Simulation summary

| Crystal | Symmetry | Case | Method | Remark | Electron work function [eV] |
|---|---|---|---|---|---|
| LaPd4Sn2 | P42/mnm | (100) surface, 4.0 Å film | MS0 | - | 4.33 |
| Hf2ZrN2 | R3m, rhombohedral | (11-20) face, 6.4 Å film | HSE12s | - | 3.51 |
| Hf2CoNi6 | C2/m, monoclinic | (001) face, 17.8 Å film | optPBE-vdW | doubtful | 5.04 |
| LaYbO3 perovskite | - | (100) face, 9.0 Å film | HSE06 hybrid DFT | - | 5.07 |
| LaScSe2 | R-3m, rhombohedral | (11-20) face, 4.0 Å film | DFT-LDA | - | 3.04 |
| HfZrMoZn | P4mm, tetragonal | (110) face, 7.1 Å film | DFT (PBEsol) | - | 4.37 |
| Pt3Ni4 | R3m, rhombohedral | (11-20) face, 6.6 Å film | DFT (PBEsol) | - | 4.94 |
| TiNb10 | C2/m, monoclinic | (001) face, 12.3 Å film | HSE06 hybrid DFT | - | 3.63 |
| Ti4Ir3 | - | (10-10) film, about 13 Å thick, with Hf for the outermost Ti | HISS | - | 3.47 |
| Sr2IrO3 | Immm, orthorhombic | (100) face, 5.5 Å film | BEEF-vdW | - | 3.65 |
| La6PS5 | C2/m, monoclinic | (010) face, 18.6 Å film | r2SCAN+SOC | - | 2.02 |
| ZrPS | P4/nmm, tetragonal | (100) face, 5.3 Å film | r2SCAN+SOC | - | 4.04 |